First-principles data

tetragonal HfNi12Zn3 in P4/mmm, No. 123; r2SCAN; magnetisation: 0.28 T; spin polarisation at Fermi level: -66 %